r2SCAN gives a pair of carbon atoms substituting for nickel in off-center positions in orthorhombic nickel monosilicide (Pnma) (MnP prototype, 96 atoms in the defect-free supercell) (remark: the two sharing one site, which wasn't tried, may be lower) a C-C distance (in the most stable configuration found) of 1.56 Å.